Simulation summary

indium gallium aluminum phosphide In2GaAlP4 in R3m, #160, neutral P vacancy (VP) (next to 1 Ga and 3 In), 32-atom simulation cell, with respect to the elemental phases by PET-OMat-S (machine-learned potential) => defect formation enthalpy ΔH_f 1.99 eV
Ti-Nb-Al compound TiNbAl6 in C2/m, #12, neutral Al vacancy (VAl) (next to 8 Al, 3 Nb and 1 Ti), 24-atom simulation cell, with respect to the elemental phases by PBEsol => defect formation enthalpy ΔH_f 2.87 eV